Computed values

According to r2SCAN+rVV10, the polar Pca2₁ phase of Hf$_{0.5}$Zr$_{0.5}$O$_{2}$ with 6.25 cat.% Ce ((001) film, -1% biaxial strain, one Hf$_{15}$Zr$_{15}$Ce$_{2}$O$_{64}$ SQS) has an effective coordination number of O of 3.4 and a mean bond length of O of 2.137 Å.